Compound & Symmetry & Functional & Remark & Mixing energy relative to MgRhZn and LiRhZn in the Amm2 structure [meV atom⁻¹] \\
\hline
Li3MgRh4Zn4 & Cm, #8 & LDA & doubtful: it includes the strain energy of another functional's geometry & 18.10 \\